Simulation summary

Task: estimate the rev-vdW-DF2 result for a chlorine dopant on a tellurium site (Cl<sub>Te</sub>) in Mo<sub>2</sub>Se<sub>3</sub>Te in P-6m2, #187 (substitution level 1/6) (remark: doubtful).
Answer: M<sub>tot</sub> per cell 0.202 μB and largest atomic spin magnetic moment 0.040 μB

Q: What does PBEsol give for an aluminum dopant on a vanadium site (Al<sub>V</sub>) in Sr<sub>3</sub>V<sub>2</sub>O<sub>8</sub> in R-3m, #166 (Al doping level: 12.5%)?
A: The M<sub>tot</sub> per cell is 2 μB.

Q: What does OFR2 give for a lead dopant on an aluminum site (Pb<sub>Al</sub>) in delafossite CuAlO<sub>2</sub> in R-3m, #166 (substitution level 1/13)?
A: The M<sub>tot</sub> per cell is 0.999 μB and the largest atomic spin magnetic moment is 0.238 μB.

Task: estimate the mTASK result for a neutral Ti vacancy in MgTiO3 in P-1 (30-atom cell).
Answer: M<sub>tot</sub> per cell 4 μB and largest atomic spin magnetic moment 1.228 μB

Task: estimate the r2SCAN+rVV10 result for a silicon dopant on an oxygen site (Si<sub>O</sub>) (site 1 of 2) in CaNi<sub>4</sub>O<sub>8</sub> in R-3m, #166 (substitution level 1/16).
Answer: M<sub>tot</sub> per cell 8.027 μB and largest atomic spin magnetic moment 1.531 μB

Q: What does HSE12 give for a germanium dopant on an oxygen site (Ge<sub>O</sub>) (next to 6 Ba) in Ba<sub>3</sub>SiO<sub>5</sub> in I4/mcm, #140 (substitution level 1/20)?
A: The M<sub>tot</sub> per cell is 2 μB and the largest atomic spin magnetic moment is 1.018 μB.

Task: estimate the r2SCAN+rVV10 result for a manganese dopant on a vanadium site (Mn<sub>V</sub>) in alpha-V<sub>2</sub>O<sub>5</sub> (substitution level 1/8).
Answer: M<sub>tot</sub> per cell 2 μB

Task: estimate the r2SCAN+D3(BJ) result for the neutral hafnium vacancy (V<sub>Hf</sub>) in Hf<sub>2</sub>WTiO<sub>8</sub> in C2, #5 (supercell size: 36 atoms).
Answer: M<sub>tot</sub> per cell 0.019 μB and largest atomic spin magnetic moment 0.469 μB